Calculated properties

compound	space group	system	functional	remark	conduction band minimum below the vacuum level [eV]	observed
Y2Sc5N7 (yttrium scandium nitride)	C2/m	(100) surface plane, thickness t = 10.2 Å	HSE06	-	1.86	-
(11-20)-oriented Mg2Cd3S3Te2 surface	R3m	thickness t = 8.5 Å	WC	-	3.66	-
HfTi2Te6 (hafnium titanium telluride)	-	neutral missing hafnium atom in a sheet, supercell of 36 atoms	HSE12s	doubtful	5.13	-
Sb6STe8	Cm	nanosheet, 1L	MS0	doubtful	4.44	-
InAlSe2	I4/mcm	(100) surface, 4.1 Å film	r2SCAN	-	5.38	-
(100)-oriented In5N2PAs2 surface	Imm2	thickness t = 3.9 Å	r2SCAN	-	3.81	-
Cs2AuH5 (cesium gold hydride)	I4mm	(100) surface plane, thickness t = 9.3 Å	PBEsol	-	1.70	-
CsAuF6 (cesium hexafluoroaurate)	R-3m	(11-20) surface plane, thickness t = 16.1 Å	TM	-	6.06	-
Ge2O3	-	neutral missing germanium atom (3-fold site) in a sheet, supercell of 30 atoms	HSEsol	-	2.10	-
(001)-oriented Ag4TeO5 surface	I4/m	thickness t = 5.9 Å	HISS	doubtful: this k-mesh is coarse for a metal	4.46	-
BaTiO3	P21/m	(001) surface, 6.3 Å film	HISS	-	0.90	BaTiO3 (phase not stated): electron affinity = 3.82 eV (conduction band minimum relative to vacuum)
MgBiO3 (magnesium bismuth oxide)	R-3	(11-20) surface plane, thickness t = 5.6 Å	HSE06	-	4.48	-
CaHgO2 (calcium mercury oxide)	P63/mmc	(11-20) surface plane, thickness t = 5.3 Å	SOGGA	-	2.35	-
KZnP (potassium zinc phosphide)	-	film with its surfaces parallel to the (11-20) planes, ca. 10 Å thick, in the ordered crystal's own setting, outermost K sites occupied by Na	r2SCAN	-	2.33	-
In2O3 (indium oxide)	C2/m	(001) surface plane, thickness t = 13.2 Å	LDA	-	6.14	In2O3 (Ia-3): electron affinity = 4.5 eV
Th2S2SeH2	R-3m	sheet, 1 layer	optB86b-vdW	-	4.61	-
Li2TlCl3 (lithium thallium chloride)	-	film with its surfaces parallel to the (010) planes, ca. 8 Å thick, in the ordered crystal's own setting, outermost Tl sites occupied by In	LDA	-	3.38	-
(001)-oriented BeTl2GeTe4 surface	I-42m	thickness t = 9.8 Å	PBEsol	-	4.63	-
(010)-oriented PbN3Br surface	Pnma	thickness t = 8.4 Å	r²SCAN+rVV10	-	3.15	-
BeAg2SnTe4 (beryllium silver tin telluride)	I-42m	(100) surface plane, thickness t = 12.1 Å	PBEsol	-	4.40	-
InAl2NAs2	-	film with its surfaces parallel to the (11-20) planes, slab thickness of about 8 Å, surface indexed in the ordered cell	HSE06	-	4.10	-
RaGaAs (radium gallium arsenide)	P3m1	(11-20) surface plane, thickness t = 6.5 Å	SG4	-	2.58	-
SiSe	Cmc21	sheet, 1 layer	LDA	-	4.08	-
Cu2GeS3	Fdd2	(010) surface, 11.2 Å film	PBEsol	-	4.61	-
WMoS4 (tungsten molybdenum sulfide)	Cmm2	nanosheet, 2 monolayers	HSEsol	-	4.11	-
Cs3AgF4	Immm	(100) surface, 8.1 Å film	HISS	-	0.80	-
MgGaAs	C2	(100) surface, 3.7 Å film	PBEsol	-	4.27	-
NaIn2I3 (sodium indium iodide)	Immm	(001) surface plane, thickness t = 21.5 Å	TM	-	3.32	-
CsLiCdO2 (cesium lithium cadmium oxide)	P-1	(010) surface plane, thickness t = 11.2 Å	r2SCAN	-	2.01	-
(100)-oriented In2GaAsSb2 surface	I-4m2	thickness t = 11.0 Å	mBEEF	-	4.26	-
CoPS (cobalt phosphosulfide)	Pca21	(100) surface plane, thickness t = 10.7 Å	LDA	-	5.03	-
CuInS2 (copper indium sulfide)	Pna21	(010) surface plane, thickness t = 3.9 Å	HISS	-	3.54	CuInS2 (chalcopyrite, I-42d): electron affinity = 4.04 eV